Computed values

- monoclinic zirconia (space group P21/c), Al_Zr–Al_Zr center, charge -1, spin 1/2, about C1 symmetry, nucleus: Zr with 7 O at 2.03 to 2.33 Å, 2.22 Å from the atom with the most spin: HSE06 (remark: this charge is never the stable one; the isotropic part lacks core polarization) axial ⁹¹Zr hyperfine coupling b (A∥ = a + 2b) -1.57 MHz
- product complex for the gas-phase ligand-exchange reaction WF6 + In(CH3)3 → W(CH3)F5 + In(CH3)2F, S = 0: ωB97X-D3(BJ) W-F distance (bond that the reaction breaks) 2.06 Å, W-F Mayer bond order (bond that the reaction breaks) 0.54, In-C distance (bond that the reaction breaks) 4.63 Å, In-C Mayer bond order (bond that the reaction breaks) 0.00, W-C distance (bond that the reaction forms) 2.13 Å, W-C Mayer bond order (bond that the reaction forms) 1.07
- amorphous indium gallium zinc oxide with an atomic ratio of In:Ga:Zn = 1:3:2, Zn atom (with a share of the trapped electrons; neighbours O at 1.98, 2.02 and 2.10 Å; nearest metal Ga at 2.47 Å; 1.61 Å from the defect) at an O vacancy with one H 3.9 Å away (charge -1; as H on metal; the missing O was bonded to 1 Ga and 3 Zn; the metals nearest to the vacant site are Ga at 1.6 Å, Zn at 1.6 Å, Ga at 2.0 Å, Ga at 3.2 Å and Ga at 3.3 Å): HSE06 on r2SCAN geometries (remark: such values missed their lab check; a learned potential made the glass; it may ionize in a larger cell; metals trap two of the electrons, and in HSE06 such forms are almost never as stable as charge +1) quadrupole coupling C_Q of ⁶⁷Zn 26.2 MHz, field-gradient asymmetry η 0.22
- α-quartz silica, S_O–Na_i center, lowest-energy configuration for each charge state: HSE06 (remark: depends on the cell's size; not checked against measurements) pressure coefficient of the transition level's height above the valence band (0/-1) 20 meV/GPa, pressure coefficient of the transition level's depth below the conduction band (0/-1) 85 meV/GPa
- gallium on the silicon site near the interface of Si3N4 on polar-face GaN, 0.8 Å into the amorphous Si3N4 from interface 2, the N face, (000-1), of GaN against Si3N4, at a site bonded to 4 N: HSE06 (remark: one site in one model; the glass itself may hold the carrier; this method missed its lab check) vertical level above valence band of GaN (charge 0 to -1) 1.76 eV, relaxation energy after the vertical transition (charge 0 to -1) 0.94 eV, mass-weighted displacement ΔQ between the charge states (0/-1) 2.1 amu^½ Å
- BPSG dielectric containing three boron and two phosphorus atoms per 14 silicon atoms (represented by Si28B6P4O75), reaction B-O + CH3OH → B-OCH3 + H-O of one molecule with one B-O bond, one typical site, d(B–O) = 1.36 Å, ∠B–O–Si = 124°, attacked B coordination 3 O, leaving O coordination 1 B + 1 Si: r2SCAN on r2SCAN+rVV10 geometries (remark: the same calculation in r2SCAN+rVV10 missed its lab check on reaction energies; the glass is a bond-switching model) reaction energy (from the free gas and the empty glass, negative if favourable) 0.34 eV
- In2O3 in the Ia-3 structure with 3.12% substitution of In by Re (9.5×10²⁰ cm⁻³), uncharged dopants in a regular array, each next to 6 oxygen atoms, r2SCAN lattice as before doping, point symmetry -3 at the dopant, SOC ignored: HSE06 on r2SCAN geometries (remark: not checked against measurements) band velocity relative to the undoped band's (corrected for the array's band folding, at the Fermi surface) 0.98, spectral weight kept by the unfolded band (at the Fermi surface) 97 %, share of the band on Re (at the Fermi surface) 2.0 %, share of the band on the replaced atom before doping (at the Fermi surface) 1.7 %
- In2O3 (amorphous), reaction In-O + CH3OH → In-OCH3 + H-O of one molecule with one In-O bond, 3-bond average, typical sites: rev-vdW-DF2 on r2SCAN+rVV10 geometries (remark: the same calculation in r2SCAN+rVV10 missed its lab check on reaction energies; a learned potential made the glass; the search is unsure in glasses with a metal; many such bonds gave no path; at some sites the attacked bond doesn't fully break; at some sites it includes a lasting rearrangement of the glass) reaction energy (from the free gas and the empty glass, negative if favourable) 3.60 eV
- amorphous In-Ga-O with In:Ga = 1:5, O atom (neighbours Ga at 1.88 Å (which has 4 O), Ga at 1.89 Å (5 O), Ga at 1.91 Å (5 O)), sample 5, generated by quenching, no defect introduced, smeared by 1 eV, energy axis anchored to the peak position measured for ZnO: LAK with a full core hole on r2SCAN geometries (remark: such values missed their lab check; a learned potential made the glass) onset of the O K-edge absorption (where the cross-section reaches 0.25 Mb) 532.93 eV, centroid of the O K-edge absorption (over 528 to 548 eV) 538.97 eV, peak energy of the O K-edge absorption (the only peak) 534.6 eV
- amorphous indium gallium zinc oxide with an atomic ratio of In:Ga:Zn = 1:2:1, O atom (bonded to 1 In and 2 Ga at 1.85 to 2.35 Å), defect-free, melt-quenched sample 5: LAK on r2SCAN geometries (remark: such values missed their lab check; a learned potential made the glass) quadrupole coupling C_Q of ¹⁷O 5.53 MHz
- rhombohedral Bi2Te3 (space group R-3m), Si on Bi's site, in the growth that favours it most, with chemical potentials relative to the elements of 0 eV for Si and -0.25 eV for Bi: r2SCAN+rVV10 with HSE06 band edges (remark: not checked against measurements) formation energy with Fermi level at valence band top (charge +1) 0.82 eV, formation energy with Fermi level at valence band top (charge 0) 1.37 eV, formation energy with Fermi level at valence band top (charge -1) 1.48 eV, formation energy with Fermi level in mid gap 1.05 eV
- hexagonal hafnium (space group P63/mmc), Na impurity: r2SCAN (remark: this method missed its lab check on differences between solutes) equilibrium activation energy of diffusion by vacancies, from its most stable site 3.46 eV
- reaction C2H2* → 2 CH* on Al-terminated D023-ZrAl3(110): harmonic transition-state theory on rev-vdW-DF2 (remark: this method missed its lab check on barriers) log10 of the forward rate constant in s⁻¹ (200 °C) 2.4, log10 of the forward rate constant in s⁻¹ (300 °C) 4.3, log10 of the forward rate constant in s⁻¹ (400 °C) 5.7, log10 of the backward rate constant in s⁻¹ (300 °C, per site at unit coverages) 3.8, log10 of the reaction probability per collision from the gas (300 °C) 0.0
- a-InGaZnO4, O atom (bonded to 2 Ga and 1 Zn; to 2 Ga and 2 Zn without the defect; 2.62 Å from the defect) at an O vacancy (charge +2; the missing O was bonded to 1 In, 1 Ga and 2 Zn; nearest metals Zn at 2.2 Å, Zn at 2.4 Å, Ga at 2.5 Å, In at 2.6 Å and Ga at 3.5 Å): r2SCAN (remark: such values missed their lab check; a learned potential made the glass) quadrupole coupling C_Q of ¹⁷O 3.43 MHz, field-gradient asymmetry η 0.28
- m-phase HfO2(001) on an amorphous SiO2 layer, Si atom (bonded to 4 O at 1.61 to 1.63 Å; 2.3 Å from the defect's centre; 4.2 Å into the amorphous SiO2 from the interface) at an O vacancy (charge +2; 6.2 Å into the amorphous SiO2 from the interface) in a stack: PBEsol ΔSCF on HSE06 geometries (remark: atoms' shifts narrowly missed their lab check; one small model of the interface; includes a wider rearrangement of the stack; not converged with the cell's size; the frozen core made Si's shifts 12% too large in test molecules) core-level Si 2p binding-energy shift (relative to the mean line inside the amorphous SiO2 without the defect) 0.37 eV, initial-state part of the Si 2p shift (relative to the mean line inside the amorphous SiO2 without the defect) 0.47 eV, final-state (screening) part of the Si 2p shift (relative to the mean line inside the amorphous SiO2 without the defect) -0.10 eV
- bare Al(111), band of the antisymmetric C-H stretch of CH3 bonded to Si (the lower in wavenumber of 2 such; 4 modes per cell) at the reacting site after the step SiMe3(NMe2) → SiMe3* + NMe2*, 1.1 nm² cell: rev-vdW-DF2 (remark: the product may have lower forms) mean length of the stretching bonds 1.105 Å